{"compound": "bare Ru(0001)", "system": "reaction HfCp(NMe2)3 → C11H22HfN3* + H* (by C-H scission; HfCp(NMe2)3 = (cyclopentadienyl)tris(dimethylamido)hafnium) at a full inhibitor layer of methanesulfonic acid (bound by MeSO3H → CH3SO3* + ½ H2; 5.7 per nm²), less one molecule per cell,, 1.57 nm² cell", "method": "r²SCAN+rVV10", "remark": "the inhibitors move aside, over an unknown barrier", "length of the reacting C–H bond in the transition-state structure [angstrom]": 1.57, "length of the reacting H–Ru bond in the transition-state structure [angstrom]": 1.79, "length of the reacting C–Ru bond in the transition-state structure [angstrom]": 3.59}